Simulation summary

## α-quartz SiO2 in P3221, Zn on Si's site
r²SCAN results
remark: this charge state isn't settled
Zn–O nearest-neighbour bond length for charge +3: 1.86 Å
off-center distance of the Zn dopant, charge state +3: 2.24 Å
Zn–O nearest-neighbour bond length for charge +2: 1.83 Å
off-center distance of the Zn dopant, charge state +2: 2.02 Å
Zn–O nearest-neighbour bond length for charge 0: 1.83 Å
off-center distance of the Zn dopant, charge state 0: 0.14 Å

## corundum-type gallium sesquioxide, Zn replacing Ga
r²SCAN results
Zn–O nearest-neighbour bond length for charge +1: 1.96 Å
off-center distance of the Zn dopant, charge state +1: 0.03 Å
Zn–O nearest-neighbour bond length for charge 0: 1.94 Å
off-center distance of the Zn dopant, charge state 0: 0.02 Å
Zn–O nearest-neighbour bond length for charge -1: 1.97 Å
off-center distance of the Zn dopant, charge state -1: 0.12 Å

## cassiterite (tin(IV) oxide), Zn interstitial
DD-RSH-CAM results
Zn–O nearest-neighbour bond length for charge +2: 1.89 Å

## cubic Y2O3 in Ia-3, interstitial Zn
r²SCAN results
Zn–O nearest-neighbour bond length for charge 0: 2.16 Å
Zn–O nearest-neighbour bond length for charge -1: 1.99 Å

## ferroelectric lithium metaniobate in R3c, Zn replacing Nb
r²SCAN results
Zn–O nearest-neighbour bond length for charge -3: 2.01 Å
off-center distance of the Zn dopant, charge state -3: 0.02 Å

## orthorhombic strontium bismuth tantalum oxide in Cmc21, Zn replacing Ta
DD-RSH-CAM results
remark: this charge state isn't settled
Zn–O nearest-neighbour bond length for charge -3: 1.99 Å
off-center distance of the Zn dopant, charge state -3: 0.10 Å